Simulation summary

[WC] Al3Ga3PSb5 in #25, point defect V_Al⁰ (site 3 of 3), 24 atoms per supercell, pure elements as reference (remark: doubtful: it includes the strain energy of another functional's geometry): formation energy E_f = 2.16 eV
[hybrid DFT (HSE06)] RbScHgBr6 in P312, neutral Br vacancy, 27-atom cell, from the pure elements (remark: doubtful: it includes the strain energy of another functional's geometry): formation energy E_f = 2.14 eV